| compound | space group | case | functional | result |
|---|---|---|---|---|
| Sr-Ni-Pd compound Sr$_7$Ni$_2$Pd$_{15}$ | No. 164 | double counting: fixed, bands: r2scan, kelvin: 600 | r²SCAN+DMFT at 600 K with a fixed double counting, paramagnetic | E$_g$ (DMFT, paramagnetic) 0.0 eV; largest PM-state long-lived site magnetic moment along one axis calculated with DMFT 0.77 Bohr magnetons; maximum DMFT instantaneous local moment √⟨m_z²⟩ 1.03 Bohr magnetons |
| Ag$_2$Cu$_3$O$_6$ (silver copper oxide) | No. 2 | double counting: following, bands: r2scan, kelvin: 600 | r²SCAN+DMFT at 600 K, paramagnetic | E$_g$ (DMFT, paramagnetic) 0.0 eV; linear specific-heat coefficient γ (DMFT, per f.u.) 15.0 mJ/(mol K²); largest PM-state long-lived site magnetic moment along one axis calculated with DMFT 0.12 Bohr magnetons; maximum DMFT instantaneous local moment √⟨m_z²⟩ 0.85 Bohr magnetons |
| Sc3HfFePd3Sb4 | R3m | double counting: fixed, bands: pbesol, kelvin: 600 | PBEsol+DMFT at 600 K with a fixed double counting, paramagnetic | E$_g$ (DMFT, paramagnetic) 0.0 eV; DFT+DMFT mass enhancement factor 1.88; linear specific-heat coefficient γ (DMFT, per f.u.) 32.0 mJ/(mol K²); largest PM-state long-lived site magnetic moment along one axis calculated with DMFT 1.01 Bohr magnetons; maximum DMFT instantaneous local moment √⟨m_z²⟩ 1.88 Bohr magnetons |
| Hf-Cr compound HfCr$_9$ | No. 123 | double counting: fixed, bands: r2scan, kelvin: 600 | r²SCAN+DMFT at 600 K with a fixed double counting, paramagnetic | E$_g$ (DMFT, paramagnetic) 0.0 eV; DFT+DMFT mass enhancement factor 1.27; linear specific-heat coefficient γ (DMFT, per f.u.) 14.7 mJ/(mol K²); largest PM-state long-lived site magnetic moment along one axis calculated with DMFT 0.27 Bohr magnetons; maximum DMFT instantaneous local moment √⟨m_z²⟩ 1.99 Bohr magnetons |
| Hf2V2C3 | C2/m | - | PBEsol+DMFT at 600 K with a fixed double counting, paramagnetic | E$_g$ (DMFT, paramagnetic) 0.0 eV; DFT+DMFT mass enhancement factor 1.16; linear specific-heat coefficient γ (DMFT, per f.u.) 8.2 mJ/(mol K²); maximum DMFT instantaneous local moment √⟨m_z²⟩ 1.74 Bohr magnetons; largest PM-state long-lived site magnetic moment along one axis calculated with DMFT 0.14 Bohr magnetons |
| Nb-Pd compound Nb$_5$Pd | No. 65 | - | r²SCAN+DMFT at 600 K with a fixed double counting, paramagnetic | E$_g$ (DMFT, paramagnetic) 0.0 eV; DFT+DMFT mass enhancement factor 1.10; linear specific-heat coefficient γ (DMFT, per f.u.) 11.0 mJ/(mol K²); maximum DMFT instantaneous local moment √⟨m_z²⟩ 1.74 Bohr magnetons; largest PM-state long-lived site magnetic moment along one axis calculated with DMFT 0.10 Bohr magnetons |
| Mg-Fe-Ir-Al compound MgFe$_2$Ir$_4$Al | No. 123 | double counting: fixed, kelvin: 600 | r²SCAN+DMFT at 600 K with a fixed double counting, paramagnetic | E$_g$ (DMFT, paramagnetic) 0.0 eV; maximum DMFT instantaneous local moment √⟨m_z²⟩ 2.93 Bohr magnetons |
| ScMnC2 | Amm2 | double counting: fixed, bands: r2scan, kelvin: 600 | r²SCAN+DMFT at 600 K with a fixed double counting, paramagnetic | E$_g$ (DMFT, paramagnetic) 0.0 eV; largest PM-state long-lived site magnetic moment along one axis calculated with DMFT 0.86 Bohr magnetons; maximum DMFT instantaneous local moment √⟨m_z²⟩ 2.11 Bohr magnetons |
| Sr$_7$Ru$_8$O$_{24}$ (strontium ruthenium oxide) | No. 123 | double counting: following, bands: pbesol, kelvin: 600 | PBEsol+DMFT at 600 K, paramagnetic | E$_g$ (DMFT, paramagnetic) 0.0 eV; largest PM-state long-lived site magnetic moment along one axis calculated with DMFT 1.33 Bohr magnetons; maximum DMFT instantaneous local moment √⟨m_z²⟩ 1.96 Bohr magnetons |
| Y-Co-Cu compound YCo$_2$Cu$_3$ | No. 51 | u: 7.8, j: 0.93, double counting: fixed, bands: r2scan, kelvin: 600 | r²SCAN+DMFT at 600 K with U = 7.8 eV, J = 0.93 eV and a fixed double counting, paramagnetic | E$_g$ (DMFT, paramagnetic) 0.0 eV; largest PM-state long-lived site magnetic moment along one axis calculated with DMFT 0.60 Bohr magnetons; maximum DMFT instantaneous local moment √⟨m_z²⟩ 1.47 Bohr magnetons |
| Li6Nb4Mn5H30 | I4 | - | PBEsol+DMFT at 600 K with a fixed double counting, paramagnetic | E$_g$ (DMFT, paramagnetic) 0.0 eV; DFT+DMFT mass enhancement factor 1.27; linear specific-heat coefficient γ (DMFT, per f.u.) 55.1 mJ/(mol K²); maximum DMFT instantaneous local moment √⟨m_z²⟩ 1.72 Bohr magnetons; DMFT persistent local moment 0.41 Bohr magnetons |
| VCrMn4Co6B6 | Pmm2 | double counting: fixed, bands: pbesol, kelvin: 600 | PBEsol+DMFT at 600 K with a fixed double counting, paramagnetic | E$_g$ (DMFT, paramagnetic) 0.0 eV; largest PM-state long-lived site magnetic moment along one axis calculated with DMFT 2.20 Bohr magnetons; maximum DMFT instantaneous local moment √⟨m_z²⟩ 2.78 Bohr magnetons |
| Li$_2$VN$_2$ (lithium vanadium nitride) | No. 137 | double counting: fixed, bands: pbesol, kelvin: 600 | PBEsol+DMFT at 600 K with a fixed double counting, paramagnetic | E$_g$ (DMFT, paramagnetic) 0.0 eV; DFT+DMFT mass enhancement factor 1.69; linear specific-heat coefficient γ (DMFT, per f.u.) 19.7 mJ/(mol K²); largest PM-state long-lived site magnetic moment along one axis calculated with DMFT 0.54 Bohr magnetons; maximum DMFT instantaneous local moment √⟨m_z²⟩ 1.71 Bohr magnetons |
| MnB$_3$ (manganese boride) | No. 12 | double counting: fixed, bands: pbesol, kelvin: 600 | PBEsol+DMFT at 600 K with a fixed double counting, paramagnetic | E$_g$ (DMFT, paramagnetic) 0.0 eV; DFT+DMFT mass enhancement factor 1.33; linear specific-heat coefficient γ (DMFT, per f.u.) 2.6 mJ/(mol K²); largest PM-state long-lived site magnetic moment along one axis calculated with DMFT 0.16 Bohr magnetons; maximum DMFT instantaneous local moment √⟨m_z²⟩ 1.84 Bohr magnetons |
| Ni$_3$RhSi$_4$ (nickel rhodium silicide) | No. 6 | - | PBEsol+DMFT at 600 K with a fixed double counting, paramagnetic | E$_g$ (DMFT, paramagnetic) 0.0 eV; DFT+DMFT mass enhancement factor 1.12; linear specific-heat coefficient γ (DMFT, per f.u.) 5.0 mJ/(mol K²); maximum DMFT instantaneous local moment √⟨m_z²⟩ 1.14 Bohr magnetons; largest PM-state long-lived site magnetic moment along one axis calculated with DMFT 0.04 Bohr magnetons |
| Mg$_2$Fe$_5$Cu$_2$CdAl$_6$ | No. 123 | double counting: fixed, bands: pbesol, kelvin: 600 | PBEsol+DMFT at 600 K with a fixed double counting, paramagnetic | E$_g$ (DMFT, paramagnetic) 0.0 eV; DFT+DMFT mass enhancement factor 1.86; linear specific-heat coefficient γ (DMFT, per f.u.) 79.4 mJ/(mol K²); largest PM-state long-lived site magnetic moment along one axis calculated with DMFT 0.91 Bohr magnetons; maximum DMFT instantaneous local moment √⟨m_z²⟩ 1.86 Bohr magnetons |